Crystal & Space group & System & Theory & Lattice constant a [Å] & Lattice constant b [Å] & Lattice constant c [Å] & Density [g/cm³] & Mean distance to the nearest neighbour [Å] & Shortest distance from Al to its first shell of neighbours [Å] \\
\hline
InGa$_3$Al$_2$N$_6$ & Pm & +2% strain applied along the [010] axis & r2SCAN & 5.523 & 3.271 & 7.863 & 5.400 & 1.927 & 1.884 \\